## C2 Cr2 Nb1 Ta1 [P3m1, #156]
DFT-LDA results
remark: doubtful: it includes the strain energy of another functional's geometry
enthalpy of formation: -0.27 eV per atom

## ordered Zr1.5Ti1.5Sn [P-6m2, #187], 1/1 superlattice
DFT (PBEsol) results
enthalpy of formation: -0.34 eV per atom

## Y3PSbAs [P4/mmm], 1 + 1 superlattice
DFT (r2SCAN) results
enthalpy of formation: -1.65 eV per atom

## Br3 Cs2 I3 Mo1 [P3m1, #156], 1/1 superlattice
DFT (r2SCAN) results
enthalpy of formation: -1.30 eV per atom